Computed values

rhombohedral indium fluoride (01$\bar{1}$2) on hexagonal zinc oxide (11$\bar{2}$0) by r2SCAN+rVV10 with HSE06 band edges → valence band discontinuity ΔE$_{v}$ (positive if higher in InF$_{3}$) -2.45 eV, conduction band discontinuity ΔE$_{c}$ (positive if higher in InF$_{3}$) 1.47 eV
tetragonal calcium peroxide (001) on monoclinic bismuth vanadate (010) by r2SCAN+rVV10 with HSE06 band edges → valence band discontinuity ΔE$_{v}$ (positive if higher in CaO$_{2}$) 1.05 eV, conduction band discontinuity ΔE$_{c}$ (positive if higher in CaO$_{2}$) 3.02 eV
tetragonal silver aluminum telluride (101) on cubic silicon(110) by r2SCAN+rVV10 with HSE06 band edges → valence band discontinuity ΔE$_{v}$ (positive if higher in AgAlTe$_{2}$) 0.146 eV, conduction band discontinuity ΔE$_{c}$ (positive if higher in AgAlTe$_{2}$) 0.992 eV
P-31m SrSb2O6(10-12) on Cmcm Ta3N5(110) by r2SCAN+rVV10 with HSE06 band edges → valence band discontinuity ΔE$_{v}$ (positive if higher in SrSb$_{2}$O$_{6}$) -2.14 eV, conduction band discontinuity ΔE$_{c}$ (positive if higher in SrSb$_{2}$O$_{6}$) 0.483 eV
cubic cobalt aluminate (110) on cubic silicon(110) by r2SCAN+rVV10 with HSE06 band edges → valence band discontinuity ΔE$_{v}$ (positive if higher in CoAl$_{2}$O$_{4}$) -2.36 eV, conduction band discontinuity ΔE$_{c}$ (positive if higher in CoAl$_{2}$O$_{4}$) 1.61 eV
orthorhombic potassium trisulfide (010) on hexagonal cadmium selenide (11$\bar{2}$0) by r2SCAN+rVV10 with HSE06 band edges → valence band discontinuity ΔE$_{v}$ (positive if higher in K$_{2}$S$_{3}$) 0.386 eV, conduction band discontinuity ΔE$_{c}$ (positive if higher in K$_{2}$S$_{3}$) 1.30 eV
R-3c Ga2O3(01-12) on P21 HfZrO4(001) [ferroelectric hafnia (100)] by r2SCAN+rVV10 with HSE06 band edges → valence band discontinuity ΔE$_{v}$ (positive if higher in Ga$_{2}$O$_{3}$) 0.390 eV, conduction band discontinuity ΔE$_{c}$ (positive if higher in Ga$_{2}$O$_{3}$) -0.696 eV
P-4m2 Ga2AsP(112) [zincblende (110)] on Cmc21 Cs2S3(010), fit 2 by r2SCAN+rVV10 with HSE06 band edges → valence band discontinuity ΔE$_{v}$ (positive if higher in Ga$_{2}$AsP) -0.537 eV, conduction band discontinuity ΔE$_{c}$ (positive if higher in Ga$_{2}$AsP) -1.19 eV
Pbca PdSe2(001) on P63/mmc WSe2(0001) by r2SCAN+rVV10 with HSE06 band edges → valence band discontinuity ΔE$_{v}$ (positive if higher in PdSe$_{2}$) 0.279 eV
P21/m Bi2In4S9(100) on I4/mmm Bi2O2Se(103) by r2SCAN+rVV10 with HSE06 band edges → valence band discontinuity ΔE$_{v}$ (positive if higher in Bi$_{2}$In$_{4}$S$_{9}$) -0.571 eV, conduction band discontinuity ΔE$_{c}$ (positive if higher in Bi$_{2}$In$_{4}$S$_{9}$) 0.785 eV
rhombohedral sodium lutetium sulfide (10$\bar{1}$4) on cubic calcium fluoride (110), lattice match 2 by r2SCAN+rVV10 with HSE06 band edges → valence band discontinuity ΔE$_{v}$ (positive if higher in NaLuS$_{2}$) 4.50 eV, conduction band discontinuity ΔE$_{c}$ (positive if higher in NaLuS$_{2}$) -1.75 eV
orthorhombic palladium diselenide (001) on tetragonal AlInAs$_{2}$(112) [zincblende (110)], lattice match 2 by r2SCAN+rVV10 with HSE06 band edges → valence band discontinuity ΔE$_{v}$ (positive if higher in PdSe$_{2}$) 0.635 eV